Computed values

1. Ca₆S₅(010) surface (#12), 6.0 Å slab: HISS electron affinity (EA) 2.29 eV
2. BeNaP(112̄0) surface (#187), 20.1 Å slab: DFT (LDA) electron affinity (EA) 3.67 eV
3. RbLiBr2 (Immm), (100) surface, 10.7 Å film: DFT-HSE06 electron affinity (EA) 1.65 eV
4. Br₂ORb₄(100) surface (#139), 10.8 Å slab: DFT-HSE06 electron affinity (EA) 1.29 eV